{"formula": "Ba2DyBiO6", "sg": "Fm-3m, no. 225", "case": "at 6 GPa", "xc": "PBEsol", "magnetic moment [μB per atom]": 0.50}
{"formula": "Fe3Pt2Pd3", "sg": "P-4m2, no. 115", "case": "+4.5% biaxial strain in the (001) plane, other dimensions held", "xc": "r2SCAN", "magnetic moment [μB per atom]": 1.43}